First-principles data

compound, functional, calculated Eg^dir [eV], experiment
alpha-HgI₂, HSE06, 2.098, "band gap 2.14 eV (red, polycrystal, 298 K, reflection)"